[r²SCAN] Pt-Pd-In compound Pt₂PdIn (space group P2₁/m): reflectivity at 450 nm = 55 %, reflectivity at 550 nm = 58 %, reflectivity at 633 nm = 62 %, reflectivity at 650 nm = 63 %
[r²SCAN] sodium metaniobate (NaNbO₃) (space group Pna2₁): heat of formation = -2.74 eV per atom [measured: NaNbO3 (Pbcm): formation enthalpy = -1315.9 kJ/mol (298 K)]